amorphous ternary oxide containing indium and gallium in a mole ratio of 2 to 1, In atom (bonded to 5 O; 3.82 Å from the defect) at an O vacancy holding one H (charge +1; as H on metal; the missing O was bonded to 2 In and 1 Ga; nearest metals Ga at 1.9 Å, In at 2.1 Å, In at 2.2 Å, In at 3.4 Å and In at 3.6 Å) by r2SCAN (remark: such values missed their lab check, which had only other elements; a learned potential made the glass; the sign means little, as η is near 1) → ¹¹⁵In quadrupolar coupling constant C_Q 358 MHz, electric field gradient asymmetry parameter 0.94
amorphous In-Zn oxide (In:Zn = 2:1), In atom (with a share of the trapped electrons; neighbours O at 2.07, 2.40, 2.41 and 2.46 Å; nearest metal In at 3.00 Å; 1.59 Å from the defect) at an O vacancy (charge 0; the missing O was bonded to 3 In and 1 Zn; nearest metals In at 1.6 Å, In at 2.1 Å, In at 2.4 Å, Zn at 2.7 Å and In at 3.7 Å) by HSE06 on r2SCAN geometries (remark: such values missed their lab check, which had only other elements; a learned potential made the glass; it may ionize in a larger cell) → ¹¹⁵In quadrupolar coupling constant C_Q -462 MHz, electric field gradient asymmetry parameter 0.13
amorphous In-Ga oxide (In:Ga = 3:1), In atom (neighbours O at 2.08, 2.13, 2.17, 2.19, 2.42 and 2.44 Å; nearest metal In at 3.27 Å; 2.18 Å from the defect) at an O vacancy (charge +2; the missing O was bonded to 4 In; nearest metals In at 2.1 Å, In at 2.2 Å, In at 2.4 Å, In at 2.6 Å and In at 3.5 Å) by HSE06 on r2SCAN geometries (remark: such values missed their lab check, which had only other elements; a learned potential made the glass; the structure isn't a minimum in HSE06) → ¹¹⁵In quadrupolar coupling constant C_Q 311 MHz, electric field gradient asymmetry parameter 0.43
amorphous ternary oxide containing indium and zinc in a mole ratio of 5 to 1, In atom (with a share of the trapped electrons; neighbours O at 2.09, 2.11, 2.16 and 2.19 Å; nearest metal Zn at 2.98 Å; 2.12 Å from the defect) at an O vacancy (charge 0; the missing O was bonded to 3 In and 1 Zn; nearest metals In at 2.1 Å, Zn at 2.1 Å, In at 2.1 Å, In at 2.4 Å and In at 3.8 Å) by r2SCAN (remark: such values missed their lab check, which had only other elements; a learned potential made the glass; it may ionize in a larger cell) → ¹¹⁵In quadrupolar coupling constant C_Q 147 MHz, electric field gradient asymmetry parameter 0.79
am-In2O3, In atom (neighbours O at 2.00, 2.05, 2.07 and 2.19 Å; nearest metal In at 3.13 Å; 2.56 Å from the defect) at an O vacancy (charge +2; the missing O was bonded to 4 In; nearest metals In at 2.2 Å, In at 2.6 Å, In at 2.7 Å, In at 2.8 Å and In at 3.6 Å) by HSE06 on r2SCAN geometries (remark: such values missed their lab check, which had only other elements; a learned potential made the glass; includes a lasting rearrangement of the glass) → ¹¹⁵In quadrupolar coupling constant C_Q 302 MHz, electric field gradient asymmetry parameter 0.66
amorphous In-Ga-Zn oxide (In:Ga:Zn = 1:3:2), In atom (bonded to 5 O; 2.67 Å from the defect) at interstitial H (charge +1; as a hydroxyl; nearest metals Zn at 2.5 Å, Zn at 2.5 Å, In at 2.6 Å, In at 2.7 Å and In at 2.8 Å) by r2SCAN (remark: such values missed their lab check, which had only other elements; a learned potential made the glass) → ¹¹⁵In quadrupolar coupling constant C_Q -233 MHz, electric field gradient asymmetry parameter 0.38
amorphous In-Ga oxide (In:Ga = 1:2), In atom (bonded to 5 O at 2.05 to 2.29 Å), defect-free, quenched sample 8 by r2SCAN (remark: such values missed their lab check, which had only other elements; a learned potential made the glass) → ¹¹⁵In quadrupolar coupling constant C_Q -94 MHz, electric field gradient asymmetry parameter 0.21
a-In–Ga–Zn–O with cation ratio In:Ga:Zn = 3:1:1, In atom (bonded to 5 O at 2.07 to 2.28 Å), pristine, quenched model 5 by HSE06 on r2SCAN geometries (remark: such values missed their lab check, which had only other elements; a learned potential made the glass) → ¹¹⁵In quadrupolar coupling constant C_Q 181 MHz